Relaxed structures from a DFT study of N on O's site near the interface of amorphous Al2O3 on amorphous InGaZn4O7

They can include metastable forms and reference structures, such as a clean host or a free molecule. Learned potentials proposed many of the starting structures, and made any amorphous part.

A periodic cell (Al104Ga22In22NO309Zn88, charge +3, net moment 2 μB), relaxed in HSE06:
546
Lattice="11 11 0 -11 11 0 0 0 25.5228" pbc="T T T"
O 2.202 11.3 0.026
Al -7.377 12.332 0.004
Al 3.635 12.34 0.038
Zn 3.574 15.384 0.034
Zn 3.576 4.3 0.079
Zn 2.415 6.841 0.124
Zn 0.568 1.352 0.158
O -2.408 7.78 0.182
Zn 0.571 12.322 0.171
O -5.492 14.802 0.152
O 5.515 14.879 0.151
O -2.416 18.778 0.204
Al -0.307 4.595 0.289
Al -0.289 15.581 0.331
Zn 2.28 17.95 0.323
Zn -5.908 8.649 0.361
Zn 5.115 8.661 0.391
Zn -0.458 18.9 0.411
Zn -0.441 7.909 0.455
Ga -4.344 11.496 0.476
Ga 6.661 11.507 0.507
O -3.984 9.73 0.567
O 7.015 9.737 0.589
In -3.409 5.861 0.661
O 3.205 8.783 0.729
In -3.389 16.848 0.679
O -7.802 8.832 0.758
O 3.007 5.608 1.394
O -4.982 7.234 1.408
O 6.023 7.223 1.446
Zn -2.366 13.295 1.382
Zn 8.643 13.315 1.39
O 3.011 16.609 1.429
O -7.055 12.872 1.661
O 3.993 12.858 1.693
O -0.546 1.571 1.804
O -0.548 12.559 1.825
O -3.209 3.986 2.039
O -3.208 14.984 2.041
O -0.125 4.486 2.065
O 0.791 7.644 2.147
In -3.251 8.48 2.126
In 7.748 8.466 2.143
O -4.104 12.346 2.082
O 6.895 12.373 2.11
O -0.117 15.48 2.119
O 0.869 18.611 2.09
In -5.248 14.169 2.248
In 5.759 14.217 2.224
Zn 4.457 6.535 2.365
Zn -6.525 6.551 2.356
Zn 1.325 5.759 2.467
Zn 2.333 8.88 2.519
O -2.404 6.592 2.555
Zn -8.635 8.9 2.588
Zn 1.371 16.721 2.558
O -2.344 17.592 2.569
Zn -0.309 10.917 2.802
Zn 10.684 10.918 2.768
O -1.472 9.38 3.02
O -9.322 10.701 3.027
O 1.702 10.688 3.046
Ga -7.936 11.978 3.024
Ga 3.087 11.97 3.029
O -1.469 20.37 2.98
Zn 0.337 2.839 3.131
Zn 0.362 13.793 3.155
O -6.149 15.845 3.244
O 4.941 15.914 3.276
Zn -0.5 18.704 3.517
In -2.096 4.846 3.636
Zn -0.507 7.738 3.616
O -7.189 7.935 3.615
O 3.767 7.944 3.585
O 6.954 9.653 3.642
In -2.014 15.808 3.609
O -4.022 9.594 3.686
O 2.183 2.457 3.792
O -6.583 11.049 3.835
O 2.212 13.439 3.808
O 4.41 11.028 3.886
Zn -4.635 11.651 3.854
Zn 6.344 11.693 3.878
Zn 5.218 9.068 4.338
O -5.332 13.533 4.342
O 5.547 13.565 4.328
O 1.9 5.501 4.383
Zn -5.735 9.004 4.429
O 1.985 16.472 4.434
In 3.495 14.897 4.539
In 3.388 3.928 4.586
Ga 8.638 10.027 4.626
O -0.787 3.462 4.652
Ga -2.326 10.015 4.664
O -0.747 14.409 4.688
Zn -5.16 16.633 4.714
Zn -5.186 5.784 4.807
O -0.67 11.187 4.82
O 10.265 11.189 4.78
O 0.972 19.42 4.844
O 0.929 8.468 4.946
O -1.099 6.376 5.027
Zn 2.558 7.315 5.006
O -1.011 17.333 4.998
Zn -9.929 10.378 5.056
Zn 1.144 10.427 5.055
Zn 2.648 18.32 5.081
O -3.425 5.003 5.313
O 6.421 7.344 5.327
O -3.367 15.984 5.268
O -3.291 11.431 5.406
O 7.649 11.405 5.459
O -4.573 7.405 5.599
In 0.34 4.911 5.711
Zn -6.733 11.527 5.709
In 0.423 15.834 5.732
Zn 4.238 11.502 5.758
Ga -2.823 17.843 5.846
O -2.065 19.651 5.816
O -2.005 8.709 5.945
O 4.646 4.652 6.006
Ga -2.808 6.898 5.963
Zn -1.53 12.539 5.992
Zn 9.393 12.53 5.966
O 4.649 15.699 6.019
In 6.448 14.238 6.142
O 4.987 9.674 6.248
O -5.958 9.766 6.209
O -8.597 11.228 6.184
In -4.505 14.216 6.168
O 2.421 11.15 6.329
In -0.205 18.98 6.541
O 1.732 3.617 6.639
In -0.15 8.105 6.706
O 1.789 14.576 6.732
O 3.203 7.602 6.798
Zn 5.215 7.823 6.813
Zn 1.49 1.683 6.941
Zn -4.384 10.817 6.916
O 3.292 18.704 6.863
Zn 6.556 10.723 6.984
O -5.625 12.475 7.028
O 5.377 12.453 6.971
Zn 1.591 12.655 7.13
O 8.248 13.615 7.124
Zn -5.598 8.165 7.236
O -2.762 13.475 7.184
O 0.5 6.212 7.423
Zn 3.033 9.521 7.44
Zn -8.164 9.602 7.412
O 0.556 17.187 7.391
O -0.298 1.442 7.589
O 0.807 20.381 7.617
O -0.242 12.447 7.681
O -2.255 17.877 7.68
O -2.334 6.901 7.813
Zn 4.57 16.275 7.849
Zn 4.633 5.07 7.909
O 0.997 9.289 7.924
O 5.899 14.869 8.225
O -4.778 15.044 8.155
Zn 2.248 17.88 8.246
O 5.609 6.729 8.313
Zn 2.248 6.856 8.284
O -4.266 9.633 8.444
Ga 1.894 3.849 8.479
Zn 4.538 13.301 8.491
Zn -1.175 2.874 8.571
O -5.413 6.753 8.562
O 6.872 9.716 8.594
Zn -6.793 12.254 8.57
Zn -1.301 13.881 8.595
Ga 1.898 14.875 8.575
Zn 0.11 21.832 8.65
Zn 0.139 10.838 8.712
Zn -4.024 13.404 8.805
Zn 7.252 13.609 8.82
Zn -3.769 16.681 8.838
Zn -3.773 5.723 8.922
Zn -0.884 5.769 8.907
O -7.182 10.364 8.946
O -8.505 13.149 8.876
Zn -0.823 16.761 8.888
O 3.064 5.118 9.042
O 2.674 13.216 8.976
In -2.474 19.523 9.029
O 3.056 16.184 9.1
In -2.663 8.579 9.186
O 4.198 9.527 9.191
O -2.38 4.457 9.325
O 0.31 4.056 9.386
O 0.297 15.069 9.404
O -2.298 15.544 9.38
Zn 5.669 8.139 9.601
O -1.468 10.202 9.723
O 9.534 10.187 9.716
O 5.805 12.64 9.891
O 2.368 18.75 9.91
O -5.373 12.515 9.955
O 2.408 7.516 10.06
Zn -5.351 10.311 10.065
Zn 5.574 10.697 10.106
O -2.487 13.129 10.109
O 8.692 13.078 10.146
O -0.617 18.218 10.184
O -0.64 7.155 10.255
O -9.862 11.01 10.317
O -3.568 18.288 10.295
Zn -5.521 7.355 10.415
O 1.277 11.065 10.371
O -3.521 7.176 10.452
In 2.693 9.526 10.632
In -8.184 9.653 10.705
Ga 8.481 11.359 10.747
Ga -2.456 11.452 10.822
In -8.86 12.736 10.97
Ga 1.014 18.316 11.04
Zn 3.293 5.198 11.07
Ga 0.955 7.228 11.12
Ga -2.663 14.791 11.119
Ga -2.555 3.72 11.152
In 2.301 12.724 11.188
Zn 3.414 16.237 11.158
O -6.265 8.916 11.261
O -3.858 10.457 11.309
Zn 0.344 4.351 11.385
Zn -0.253 10.068 11.446
O 7.036 10.492 11.399
Ga -5.674 13.596 11.399
Ga 5.488 13.634 11.39
O 3.789 14.309 11.448
O 6.658 15.028 11.401
O -4.493 15.053 11.407
Zn 0.294 15.471 11.379
Zn -0.245 21.021 11.43
O 3.927 11.041 11.492
O -7.383 14.302 11.456
O 4.84 7.554 11.605
Zn -2.15 18.051 11.655
O -1.417 4.993 11.832
Zn -2.09 7.002 11.76
O -7.545 11.373 11.834
N 4.811 6.375 11.929
O -1.504 16.083 11.867
O -6.099 6.206 11.96
O 1.121 8.829 12.011
O 1.635 16.821 12.033
O 0.62 2.597 12.118
O 1.585 5.728 12.091
O 0.637 13.723 12.085
O 1.153 19.84 12.051
O -1.266 11.495 12.207
O 9.558 11.32 12.271
O -1.706 8.728 12.618
O -1.597 19.639 12.662
Zn -4.582 5.396 12.82
Zn -4.519 16.406 12.84
O -2.527 2.71 12.946
O -2.62 13.728 12.861
Zn -6.291 7.925 12.988
Zn -3.358 9.678 12.988
Zn 7.962 9.854 13.016
Ga -0.869 1.888 13.097
O -5.448 12.749 13.142
O 5.623 12.718 13.119
Ga -0.882 13.089 13.094
Al 4.218 11.48 13.168
Al -6.929 11.593 13.437
O 2.917 12.611 13.374
O -3.018 6.281 13.632
Zn -0.145 8.641 13.693
O -3.085 17.375 13.685
Zn 0.027 19.57 13.719
Zn -1.393 5.253 13.794
Zn -1.381 16.454 13.831
Zn 4.205 14.2 13.903
O 3.003 18.564 13.893
Al 1.788 6.042 14.029
O 2.814 7.511 13.971
Al 2.019 17.089 14.016
O -4.661 8.39 14.109
Ga -3.935 13.489 14.113
Zn 1.481 13.772 14.079
Zn 1.48 2.704 14.186
O 0.071 6.744 14.161
Ga 7.108 13.484 14.153
Zn -6.736 14.28 14.185
O 2.682 15.423 14.177
O 2.725 4.49 14.279
O -6.796 10.039 14.348
O 4.142 10.133 14.276
O -7.877 12.708 14.311
O 0.261 17.69 14.325
O 0.122 1.238 14.425
O -0.362 3.829 14.424
O 5.965 8.156 14.387
O -0.546 14.852 14.362
O 6.171 15.093 14.365
O -4.862 15.16 14.378
O 0.059 12.426 14.483
O 7.14 10.474 14.639
O -3.853 10.725 14.586
O 1.094 9.779 14.655
Al 2.707 9.113 14.752
O 1.219 20.663 14.847
Zn 4.467 7.121 14.902
Al -3.381 7.427 14.96
Al -8.164 8.96 14.956
Al -3.578 18.365 15.104
Al 5.633 9.722 15.322
Al -5.235 9.815 15.274
Al 0.276 11.094 15.505
Al -10.69 11.002 15.585
O -1.842 7.873 15.803
O 7.759 12.817 15.756
O -3.253 12.948 15.755
O 1.525 5.881 15.93
O -1.347 10.485 15.938
O 4.216 13.863 15.866
Al -0.018 6.812 15.993
O 9.666 10.375 15.956
Al 8.045 11.089 16.004
Al -2.935 11.238 15.968
Al 6.05 15.929 15.981
O 4.407 16.501 16.024
O 1.958 16.989 16.019
O -2.109 18.799 15.968
Al -0.283 14.719 16.072
Al 2.995 15.286 16.104
Al 0.326 17.645 16.142
Al -0.226 3.896 16.155
Al 2.743 4.511 16.176
O 4.202 5.728 16.17
O -4.164 6.5 16.204
O 1.449 14.21 16.209
O -6.353 14.292 16.231
Al -5.072 15.689 16.163
O 1.46 3.224 16.305
O -4.393 17.356 16.287
O 3.19 8.703 16.376
O -1.001 5.486 16.611
O -7.809 8.431 16.578
O 5.3 11.093 16.584
O -5.679 11.192 16.584
O -0.799 16.391 16.648
O -4.548 8.972 16.697
O 6.341 8.865 16.782
O -3.599 4.184 16.923
O 0.379 8.266 17.002
Al -1.22 9.053 16.964
O 0.934 11.497 16.998
O -3.526 15.179 17.023
Al -1.286 19.921 16.992
O -10.159 11.542 17.089
Al 4.761 12.712 17.059
O 0.336 19.169 17.064
O -1.177 2.957 17.243
Al -6.166 12.805 17.167
O -1.169 13.845 17.253
Al 3.476 17.374 17.369
Al 1.613 12.963 17.51
Al 7.94 13.536 17.48
Al 1.584 1.977 17.58
Al -2.464 5.352 17.611
Al -3.027 13.512 17.553
Al -2.315 16.316 17.63
Al 2.018 8.702 17.683
O -3.26 11.111 17.732
Al 3.632 6.217 17.814
Al -4.602 7.506 17.797
O 7.703 10.976 17.751
Al 1.946 19.625 17.837
Al 6.464 7.419 17.882
O 3.096 15.607 17.902
O 2.99 4.609 18.009
Al 6.066 10.198 18.028
Al -4.897 10.292 17.996
O -7.732 12.533 17.963
O 3.261 12.489 17.974
O 6.086 13.388 18.093
O -4.82 13.375 18.228
O -6.004 6.566 18.386
O 5.156 6.398 18.599
O -3.273 6.596 18.573
O 2.504 7.263 18.575
O -3.149 17.555 18.578
O 2.396 18.126 18.585
O -1.528 9.448 18.655
O -1.515 20.418 18.684
O -8.766 10.019 18.829
O 2.227 10.001 18.832
O 1.086 13.9 18.899
O 1.063 2.905 18.984
O 8.755 12.887 19.039
Al -0.849 3.07 19.112
O -1.879 4.572 19.142
O -5.05 8.841 19.053
O 5.965 8.755 19.131
O -2.207 12.919 19.14
Al -0.769 14.039 19.132
Al 8.929 11.125 19.233
O -1.745 15.561 19.168
O 5.102 11.107 19.343
O -5.89 11.17 19.338
Al -2.046 11.159 19.262
Al -7.657 11.319 19.256
Al 3.337 11.302 19.267
Al 2.5 15.128 19.468
Al 2.481 4.091 19.627
Al 5.695 14.079 19.665
Al -5.199 14.076 19.771
O -4.585 4.671 20.01
O 1.133 5.324 20.04
Al -5.826 5.925 20.032
Al -1.009 8.5 20.046
O 0.717 8.386 20.143
O 3.918 14.076 20.103
O 1.148 16.246 20.058
O 0.739 19.401 20.127
Al -0.989 19.499 20.083
Al -2.881 5.637 20.175
O -0.321 11.24 20.247
O -7.007 14.083 20.159
O -4.463 15.645 20.165
Al -2.758 16.597 20.204
Al 5.271 5.857 20.276
Al 1.995 6.996 20.312
O 10.67 11.261 20.256
Al 2.04 17.917 20.313
O -1.689 6.995 20.448
Al -9.821 10.139 20.412
Al 1.18 10.121 20.404
O -3.242 10.783 20.547
O -1.658 17.996 20.503
O 3.589 5.558 20.649
Al -5.961 8.62 20.558
Al 5.049 8.614 20.626
O 7.761 10.797 20.561
O 3.568 16.563 20.611
O -8.546 11.402 20.779
O 2.442 11.39 20.788
O -0.518 3.057 20.949
O -7.686 8.306 20.946
Al -4.879 11.319 20.893
Al 6.116 11.34 20.894
O 3.312 8.316 20.97
O -0.421 13.994 20.961
O -5.131 7.137 21.15
O 5.907 13.07 21.102
O -5.031 13.048 21.186
O 5.874 7.151 21.29
Al 0.495 4.426 21.399
Al 0.593 15.342 21.434
O -1.485 9.181 21.624
Al -0.255 1.446 21.651
O -5.704 9.955 21.652
O 5.3 9.974 21.68
Al -0.232 12.393 21.681
O -1.476 20.185 21.661
Al 4.272 13.626 21.838
Al -6.65 13.595 21.881
O 2.119 3.816 21.987
O -2.677 5.576 22.02
O 1.823 6.638 22.119
O 2.204 14.744 22.054
O -2.605 16.544 22.063
O 1.837 17.614 22.12
Al -1.987 7.321 22.17
Al -2.589 10.469 22.221
Al 8.424 10.5 22.228
Al -1.969 18.294 22.226
O -10.046 10.066 22.348
O 0.94 10.07 22.346
Al 3.255 5.339 22.51
O -1.761 12.112 22.506
O 9.245 12.136 22.521
Al 3.295 16.32 22.492
Al -8.645 11.307 22.565
Al 2.36 11.308 22.572
Al -8.022 8.052 22.719
Al 2.963 8.075 22.731
O -7.021 12.122 22.764
O 3.974 12.14 22.759
O -6.281 15.081 22.82
O 4.724 15.075 22.808
O 1.085 1.622 22.89
O -0.262 4.872 22.941
O -3.375 7.953 22.998
O -4.159 11.302 22.973
O 6.84 11.342 22.967
O 1.083 12.594 22.953
O -0.193 15.799 22.969
O -6.778 6.819 23.127
Al -5.019 7.211 23.068
O 7.648 7.904 23.075
O 4.189 6.834 23.194
Al 5.972 7.226 23.164
Al -2.083 4.618 23.336
O -0.589 7.509 23.262
O -0.549 18.49 23.284
Al -0.378 9.313 23.378
Al -5.929 10.527 23.382
Al 5.072 10.569 23.391
O -3.434 14.378 23.408
O 7.553 14.389 23.392
Al -2.016 15.566 23.359
Al -0.377 20.308 23.364
O -7.739 9.831 23.462
O 3.254 9.849 23.481
Al -3.097 12.65 23.523
Al 7.906 12.672 23.537
Al 0.771 6.373 23.619
Al 0.832 17.348 23.645
Al 1.639 3.258 23.722
Al 1.659 14.256 23.773
O -2.028 9.945 23.884
O 8.97 9.959 23.895
Al -4.949 15.205 24.021
Al 6.043 15.223 23.997
O 2.277 5.089 24.078
O -5.245 8.86 24.085
O 5.761 8.879 24.105
O 2.3 16.088 24.085
O -4.456 5.884 24.212
O 1.896 7.893 24.169
O 1.95 18.857 24.194
O -4.493 16.871 24.278
Al -3.285 8.886 24.555
Al 7.727 8.9 24.578
O -7.996 13.713 24.713
O 3.019 13.722 24.768
O 0.38 3.169 25.037
Al -8.876 9.56 24.979
Al 2.119 9.568 24.998
O -1.926 4.769 25.109
O 0.303 9.559 25.085
O -5.947 11.392 25.07
O 5.064 11.408 25.084
O 0.403 14.154 25.097
O -1.905 15.747 25.131
O 0.309 20.53 25.068
O -2.969 12.461 25.245
O 8.018 12.481 25.259
O 0.375 6.165 25.407
O 0.372 17.146 25.42
O -8.824 11.312 25.471
